Calculated properties

1. FeAg (space group #166), -0.8% (10-10) biaxial strain: MACE-MPA-0 (machine-learned potential) strain-induced change in total energy 1.062 meV/atom, average in-plane stress (σxx + σyy)/2 (tensile > 0) -1.436 GPa
2. barium monoferrite (BaFe2S4), biaxially strained by +2.4% in the (001) plane, cell otherwise fixed: DFT (r2SCAN) (remark: doubtful) strain-induced change in total energy 5.666 meV/atom
3. Mo6PtAl (space group Pm-3), +1.5% uniaxial strain along [111]: EAM (force field) strain-induced change in total energy 2.669 meV/atom, applied uniaxial stress (σ > 0 for tension) 3.549 GPa
4. InGaTe2 (space group I222), +2% biaxial strain in the (100) plane, other dimensions held: PET-OMat-S (machine-learned potential) strain-induced change in total energy 3.123 meV/atom, average in-plane stress (σxx + σyy)/2 (tensile > 0) 0.760 GPa
5. GeSi9 (space group #160), -3% (0001) biaxial strain: Tersoff (force field) strain-induced change in total energy 24.96 meV/atom, average in-plane stress (σxx + σyy)/2 (tensile > 0) -6.767 GPa
6. Hf3TiS8, nanosheet, -2% in-plane biaxial strain: DFT (r2SCAN) strain-induced change in total energy 10.08 meV/atom, mean in-plane stress (σxx + σyy)/2 (negative in compression) -2.255 N/m
7. InGa2As3 (space group #119), biaxially strained by +1.6% in the (001) plane, cell otherwise fixed: CHGNet 0.3.0 (machine-learned potential) strain-induced change in total energy 3.887 meV/atom, average in-plane stress (σxx + σyy)/2 (tensile > 0) 1.449 GPa
8. In5Al3N4P4 (space group #156), biaxially strained by +3% in the (0001) plane, cell otherwise fixed: DFT-PBE strain-induced change in total energy 19.02 meV/atom, average in-plane stress (σxx + σyy)/2 (tensile > 0) 5.213 GPa
9. InVN2Cl2 (space group #8), biaxially strained by -3% in the (100) plane, cell otherwise fixed: PBE+D3(BJ) strain-induced change in total energy 15.46 meV/atom, average in-plane stress (σxx + σyy)/2 (tensile > 0) -4.494 GPa
10. NaLiCo2O4 (space group #25), uniaxially strained by -0.8% along [001]: DFT-PBEsol strain-induced change in total energy 0.189 meV/atom, applied uniaxial stress (σ > 0 for tension) -0.359 GPa
11. rock-salt lanthanum monophosphide, [110], [001] shear strain component = +3.6%: AM05 strain-induced change in total energy 3.671 meV/atom, stress in shear 1.201 GPa
12. Pb2ZrTiO6 (lead zirconate titanate 50/50) (space group #107), -2.4% (001) biaxial strain: DFT-PBEsol strain-induced change in total energy 9.320 meV/atom, average in-plane stress (σxx + σyy)/2 (tensile > 0) -3.850 GPa
13. C3Si (space group #156), [0001], [1-100] shear strain component = +2.4%: DFT-PBEsol strain-induced change in total energy 2.929 meV/atom, stress in shear 4.856 GPa
14. InCu7O4 (space group #12), -1% (001) biaxial strain: MACE-MPA-0 (machine-learned potential) strain-induced change in total energy 0.438 meV/atom, average in-plane stress (σxx + σyy)/2 (tensile > 0) -0.475 GPa
15. Ag3Cu2Cl5 (space group #12), -2% (010) biaxial strain: SevenNet-l3i5 (machine-learned potential) strain-induced change in total energy 1.546 meV/atom, average in-plane stress (σxx + σyy)/2 (tensile > 0) -0.534 GPa
16. NiWO4 (space group P2/c), -0.75% biaxial strain in the (001) plane: PET-OMat-S (machine-learned potential) strain-induced change in total energy 1.054 meV/atom, average in-plane stress (σxx + σyy)/2 (tensile > 0) -2.047 GPa